Computed values

Task: estimate the rev-vdW-DF2 result for a parallel bilayer of CdI2-type PbCl2 on InSe midway between AbbA BcA and AbbA CaB stacking (registry given bottom first, anions in caps, strained to a shared lattice constant a) (remark: not checked against measurements; sensitive to the choice of valence shells).
Answer: ΔE relative to the AbbA BcA configuration 14.73 meV per unit cell and vertical distance between the nearest atomic planes of adjacent layers 3.099 Å

Task: estimate the r²SCAN+rVV10 result for a parallel bilayer of ZrS2 on GaSe with its upper layer shifted 1/6 of the cell's long diagonal from AbbA AbC stacking (sites lettered from the bottom, anions in capitals, strained to a common lattice, AbbA BcA is at 1/3) (remark: not checked against measurements).
Answer: ΔE relative to the AbbA BcA configuration 43.26 meV per unit cell, vertical distance between the nearest atomic planes of adjacent layers 3.475 Å and electrostatic potential difference (vacuum above minus vacuum below) -115.6 mV

Task: estimate the optB86b-vdW result for a parallel bilayer of PtSe2 on GaSe in AbbA AbC stacking (registry given bottom first, anions in caps, strained to a shared lattice constant a) (remark: not checked against measurements; sensitive to the choice of valence shells).
Answer: ΔE relative to the AbbA BcA configuration 85.21 meV per unit cell and vertical distance between the nearest atomic planes of adjacent layers 3.779 Å

Q: What does optB86b-vdW give for 1L SnSe$_{2}$ on 1L GaSe with parallel alignment and AbbA-CaB stacking order (registry given bottom first, anions in caps, strained to a shared lattice constant a) (remark: not checked against measurements; sensitive to the choice of valence shells)?
A: The ΔE relative to the AbbA BcA configuration is 5.35 meV per unit cell and the vertical distance between the nearest atomic planes of adjacent layers is 3.136 Å.

Q: What does HSE06-D3(BJ) on r²SCAN+rVV10 geometries give for a parallel bilayer of HfSe2 on GaSe midway between AbbA BcA and AbbA CaB stacking (sites lettered from the bottom, anions in capitals, strained to a common lattice) (remark: not checked against measurements; sensitive to the layer spacing, which this method didn't relax)?
A: The ΔE relative to the AbbA BcA configuration is 29.22 meV per unit cell.

Q: What does optB86b-vdW give for a parallel bilayer of CdI2-type CaCl2 on InSe in AbbA CaB stacking (registry given bottom first, anions in caps, strained to a shared lattice constant a) (remark: not checked against measurements; sensitive to the choice of valence shells)?
A: The ΔE relative to the AbbA BcA configuration is -6.00 meV per unit cell and the vertical distance between the nearest atomic planes of adjacent layers is 3.009 Å.

Task: estimate the r²SCAN+rVV10 result for a parallel bilayer of CdBr2 on InSe with its upper layer shifted 1/6 of the cell's long diagonal from AbbA AbC stacking (sites lettered from the bottom, anions in capitals, strained to a common lattice, AbbA BcA is at 1/3) (remark: not checked against measurements).
Answer: ΔE relative to the AbbA BcA configuration 45.12 meV per unit cell, vertical distance between the nearest atomic planes of adjacent layers 3.585 Å and electrostatic potential difference (vacuum above minus vacuum below) 38.6 mV

Q: What does HSE06-D3(BJ) on r²SCAN+rVV10 geometries give for a parallel bilayer of HfS2 on GaS in AbbA AbC stacking (registry given bottom first, anions in caps, strained to a shared lattice constant a) (remark: not checked against measurements; sensitive to the layer spacing, which this method didn't relax)?
A: The ΔE relative to the AbbA BcA configuration is 98.43 meV per unit cell.

Q: What does HSE06-D3(BJ) on r²SCAN+rVV10 geometries give for 1L SnS$_{2}$ on 1L GaS with parallel alignment and AbbA-CaB stacking order (registry given bottom first, anions in caps, strained to a shared lattice constant a) (remark: not checked against measurements; sensitive to the layer spacing, which this method didn't relax)?
A: The ΔE relative to the AbbA BcA configuration is 2.72 meV per unit cell.